Calculations on PtNi2Cu3 in P-6m2 with SevenNet-0 (machine-learned potential) yield a minimum optical phonon frequency ω_min at the Γ point (imaginary modes negative) of 41.11 1/cm.
Calculations on Ti6Co5Cu in Immm with GGA-PBEsol yield a minimum optical phonon frequency ω_min at the Γ point (imaginary modes negative) of 60.15 1/cm.
Calculations on FeAl6Ge2 in P-62m with GGA-PBEsol yield a minimum optical phonon frequency ω_min at the Γ point (imaginary modes negative) of 95.97 1/cm.
With PET-OMAD-S (machine-learned potential), we obtain for Nb4SnSe8 in F-43m a minimum optical phonon frequency ω_min at the Γ point (imaginary modes negative) of 65.51 1/cm.